Task: estimate the r2SCAN+rVV10 with HSE06 band edges result for a V_Se center in Mg2CdSeS2 [Cmc2_1, #36] (optimal growth conditions for forming the defect).
Answer: formation energy with the Fermi level at midgap 1.93 eV

Q: What does DFT (r2SCAN) give for the (311) surface of Ta2O5 (tantalum pentoxide) [C2/m, #12] (a half layer of O termination above Ta, a half layer of O and O, from the bulk band edges)?
A: The ionization potential is 9.10 eV.

Q: What does hybrid DFT (HSE06) give for a V_Ag center in Ag2SiSe3 [P2_1/c, #14] (4e Wyckoff site, (x, y, z) = (0.27, 0.54, 0.76))?
A: The transition level ε(-1/0) measured from the VBM is 0.13 eV and the transition level ε(-1/0) measured down from the CBM is 1.55 eV.

Task: estimate the DFT (r2SCAN) result for the Pu3Si2 (100) surface [P2_1/c, #14] (Si termination above Pu).
Answer: workfunction 3.30 eV

Q: What does r2SCAN+rVV10 give for the RbHoSe2 (10-11) surface [R-3m, #166] (a half layer of Rb termination above Se, from the bulk band edges) (remark: 4f levels left out)?
A: The conduction band minimum below the vacuum level is 2.15 eV.

Task: estimate the DFT (r2SCAN) result for the half-Heusler YNiBi (100) surface (YBi termination above Ni, from the bulk band edges).
Answer: conduction band minimum below the vacuum level 3.02 eV

Task: estimate the hybrid DFT (HSE06) result for the Si_Hf-Y_Hf complex in baddeleyite-type hafnium oxide.
Answer: total magnetic moment in charge state +2 3 μB, total magnetic moment in charge state 0 1 μB and total magnetic moment in charge state -1 0 μB

Q: What does r2SCAN with HSE06 band edges give for a K_Ba center in Ba2BN2F [Pnma, #62] (crystallographic site 4c, frac. coords. [0.18, 0.25, 0.51]) (remark: further charges may be stable)?
A: The zero-phonon line (ZPL) for electron capture at q = 0 is 2.94 eV, the lattice reorganization energy λ (e⁻ capture, initial q = 0) is 0.63 eV, the average phonon energy for electron capture in charge state 0 is 46 meV, the lower bound on the Huang–Rhys factor S for electron capture in charge state 0 is 13.6, the classical electron capture barrier ΔEb (initial charge 0) is 2.14 eV and the photoluminescence peak energy for radiative recombination of a conduction-band electron with the defect in charge state 0 is 2.32 eV.